DFT results

WMoSTe3 [Imm2], -2% biaxial strain in the (010) plane by rev-vdW-DF2 -> volume 23 A^3/atom
hexagonal HfZrN2 [P-6m2] by DFT-PBEsol -> volume 12 A^3/atom
RuWO5 [Amm2] by PET-OMat-S (machine-learned potential) -> volume 13 A^3/atom
trigonal Ga3P2As [P3m1] by DFT-PBEsol -> volume 21 A^3/atom